At the r2SCAN+U+rVV10 level, FeZrF7 (No. 71) shows a density of 4.11 g/cm³ and an energy above competing phases of 15 meV/atom. According to r²SCAN, the (01-12) surface of delafossite CuGaO2 (R-3m) has a surface energy of 0.86 J/m². According to r2SCAN+rVV10, ZnRh2SnO6 (No. 4) has a calculated band gap of 1.36 eV. According to r²SCAN, VWC2 (No. 194) (no spin) has a bulk modulus of 353 GPa. According to r2SCAN+rVV10, Au2O3Se3S (No. 1) has a volume of 19.5 Å³ per atom. At the r2SCAN+rVV10 level, Ni2Cr2Se5 (No. 143) (remark: the magnetic order is undecided) shows a net magnetic moment of 0.56 μB per atom. At the r²SCAN level, Y2Zn2O5 (P-3m1) shows a formation energy of -2.77 eV per atom. At the r2SCAN+rVV10 level, CoGaNbS4 (Pm) shows a volume of 18.0 Å³ per atom.